{"compound": "hexagonal AlN (112̄0)/cubic ZnS (110) heterostructure", "method": "r2SCAN+rVV10 with HSE06 band edges", "valence band offset of AlN with respect to ZnS [eV]": -0.700, "conduction band offset of AlN with respect to ZnS [eV]": 1.54}
{"compound": "NiSi₂/GaAs (001) Schottky contact", "method": "r2SCAN", "energy per unit interface area [J m⁻²]": 0.394}
{"compound": "tetragonal Hf₃Si₂ (100)/cubic SiC₂N₄ (110) interface", "method": "r2SCAN+rVV10", "closest atomic contact across the interface [Å]": 2.19, "interfacial dipole energy [eV]": -1.46}
{"compound": "GaZr on amorphous Al2O3", "method": "r2SCAN", "remark": "a learned potential made the glass", "vacuum WF of the gate electrode with the dielectric removed [eV]": 3.73, "work per unit area to separate the interface without relaxation [J m⁻²]": 1.70}
{"compound": "orthorhombic Li₂PdO₂ (001)/cubic La₂O₃ (110) heterostructure", "method": "r2SCAN+rVV10 with HSE06 band edges", "valence band offset of Li₂PdO₂ with respect to La₂O₃ [eV]": 0.846, "conduction band offset of Li₂PdO₂ with respect to La₂O₃ [eV]": -0.818}
{"compound": "cubic Mo₃Si (111)/fcc Cu (111) interface, fit 2", "method": "r2SCAN+rVV10", "separation work [J m⁻²]": 3.60, "closest atomic contact across the interface [Å]": 2.53, "ΔΦ (Mo₃Si relative to Cu) [eV]": -0.754}
{"compound": "rhombohedral SrZrN₂ (101̄4)/TiO₂ (100) (P4₂/mnm) interface", "method": "r2SCAN+rVV10", "separation work [J m⁻²]": 0.815, "closest atomic contact across the interface [Å]": 2.55, "interfacial dipole energy [eV]": -2.57}
{"compound": "hexagonal NbN (101̄2)/tetragonal Ba₃In₂O₆ (001) interface, fit 2", "method": "r2SCAN+rVV10", "closest atomic contact across the interface [Å]": 1.96, "interfacial dipole energy [eV]": 1.73}
{"compound": "hexagonal Ti (0001)/columbite-type MgNb₂O₆ (010) stack, fit 2", "method": "r2SCAN+rVV10 with HSE06 band edges", "remark": "this method failed a lab check: a barrier's change between two metals on one substrate", "n-type barrier height [eV]": 0.814, "p-type barrier height [eV]": 4.37}
{"compound": "P63/mmc C(0001) on P-3m1 SiTe2(0001)", "method": "r2SCAN+rVV10", "separation work [J m⁻²]": 0.312, "closest atomic contact across the interface [Å]": 3.62, "ΔΦ (C relative to SiTe₂) [eV]": -0.645}
{"compound": "Cc Ga2Se3(010) on Pm-3m LaAlO3(110)", "method": "r2SCAN+rVV10", "separation work [J m⁻²]": 1.26, "closest atomic contact across the interface [Å]": 1.87, "interfacial dipole energy [eV]": 0.731}
{"compound": "hexagonal Zr (0001)/chalcopyrite CaGeN₂ (001) interface", "method": "r2SCAN+rVV10", "closest atomic contact across the interface [Å]": 2.04, "interfacial dipole energy [eV]": 1.43}
{"compound": "tetragonal BiOI (001)/tetragonal SrWO₄ (001) interface", "method": "r2SCAN+rVV10", "separation work [J m⁻²]": 0.328, "closest atomic contact across the interface [Å]": 3.35, "interfacial dipole energy [eV]": -0.339}
{"compound": "face-centered cubic Al (111)/rhombohedral Sb₂TeSe₂ (0001) stack", "method": "r2SCAN+rVV10 with HSE06 band edges", "remark": "this method failed a lab check: a barrier's change between two metals on one substrate", "p-type barrier height [eV]": 0.800}
{"compound": "ML GaSe/Co (101̄0)", "method": "r2SCAN+rVV10 with HSE06 band edges", "remark": "this method failed a lab check: a barrier's change between two contacts, against spectra", "n-type barrier height [eV]": 0.759, "p-type barrier height [eV]": 2.23}
{"compound": "Fm-3m Ag(100) on Pm-3m RbMnF3(100)", "method": "r2SCAN+rVV10", "remark": "this method failed a lab check: work of separation", "separation work [J m⁻²]": 0.771}
{"compound": "orthorhombic NiSi (001)/monoclinic HfO₂ (101̄) interface", "method": "r2SCAN+rVV10", "closest atomic contact across the interface [Å]": 1.66, "interfacial dipole energy [eV]": 0.853}
{"compound": "P63/mmc AlTi4N3(0001) on R-3m Sb2Te2Se(0001), fit 2", "method": "r2SCAN+rVV10", "remark": "this method failed a lab check: work of separation", "separation work [J m⁻²]": 2.51}
{"compound": "cubic MgSe₂ (110)/cubic SrTiO₃ (110) interface, fit 2", "method": "r2SCAN+rVV10", "separation work [J m⁻²]": 1.12, "closest atomic contact across the interface [Å]": 1.95, "interfacial dipole energy [eV]": 1.14}
{"compound": "tetragonal BaMoO₄ (001)/cubic GaAs (110) interface, fit 2", "method": "r2SCAN+rVV10", "separation work [J m⁻²]": 0.444, "closest atomic contact across the interface [Å]": 2.09, "interfacial dipole energy [eV]": -1.38}
{"compound": "LaMg/a-HfSiO₄ interface", "method": "r2SCAN", "remark": "a learned potential made the glass", "vacuum WF of the gate electrode with the dielectric removed [eV]": 2.74}
{"compound": "trigonal IrGe₄ (0001)/trigonal Ge₂Sb₂Te₅ (0001) stack", "method": "r2SCAN+rVV10 with HSE06 band edges", "remark": "this method failed a lab check: a barrier's change between two metals on one substrate", "n-type barrier height [eV]": 0.374, "p-type barrier height [eV]": -0.0415}
{"compound": "Hf₅O₂", "space_group": "C2/c", "method": "r2SCAN", "remark": "the crystal is unstable", "energy released upon reaction with solid Ni [eV per Ni atom]": 0.98}
{"compound": "InAs/Al₀.₂₅In₀.₇₅P, pseudomorphic on AlAs₀.₅Sb₀.₅(001)", "method": "HSE06+SOC", "conduction band offset of Al0.25In0.75P with respect to InAs [eV]": 0.793, "valence band offset of InAs with respect to Al0.25In0.75P [eV]": 0.577, "theoretical Eg(InAs) [eV]": 0.325, "theoretical Eg(In₀.₇₅Al₀.₂₅P) [eV]": 1.70}